Computed values

According to BLYP, D8m pentatungsten trisilicide (+1.6% equibiaxial strain in (110)) has a DOS within ~0.4 eV of E_F of 0.606 states/eV per atom.

According to r²SCAN+D3(BJ), antiperovskite Ca3SnO [Pm-3m] (at 0.5 GPa) (remark: doubtful: the gap is so narrow that the bands may be crossed or inverted) has a calculated bandgap energy of 0.11 eV.